DFT results

We ran PBEsol on a neutral Ga antisite on the Y site (14-fold site) in rhombohedral GaInAg₂Y₄ (space group R-3m) (32-atom host supercell, chemical potentials taken from the elemental phases) and found that its E_form is 0.84 eV.
When a neutral N monovacancy in trigonal Sc₂LaNO₂ (space group P-3m1) (24-atom host supercell, chemical potentials taken from the elemental phases) is calculated with HSE06 (remark: doubtful: it includes the strain energy of another functional's geometry), the E_form is 4.77 eV.
When a neutral Pt monovacancy (next to 4 Au and 8 Pt) in tetragonal GaAuPt₆ (space group P4/mmm) (32-atom host supercell, chemical potentials taken from the elemental phases) is calculated with GAM (remark: doubtful: it includes the strain energy of another functional's geometry), the E_form is 1.12 eV.
We ran HSE06 on neutral interstitial O in monoclinic PdTi₈Si₂Sb₄ (space group C2) (30-atom host supercell, chemical potentials taken from the elemental phases) (remark: doubtful: it includes the strain energy of another functional's geometry) and found that its E_form is -2.65 eV.
When a neutral Zr antisite on the Co site in cubic Co₄NbZr (space group F-43m) (24-atom host supercell, chemical potentials taken from the elemental phases) is calculated with r2SCAN, the E_form is 1.12 eV.
We ran BEEF-vdW on a neutral native As interstitial in tetragonal In₅NAs₄ (space group I-4) (30-atom host supercell, chemical potentials taken from the elemental phases) (remark: doubtful: it includes the strain energy of another functional's geometry) and found that its E_form is 3.21 eV.
When a neutral Mg vacancy in MgCdZnSe3 (space group P3m1) (54-atom cell, from the pure elements) is calculated with r2SCAN, the E_form is 5.26 eV.
We ran WC on a neutral Zr monovacancy in C15 Mo₂Zr (24-atom cell, Zr-rich growth conditions) (remark: doubtful: it includes the strain energy of another functional's geometry) and found that its E_form is 5.72 eV.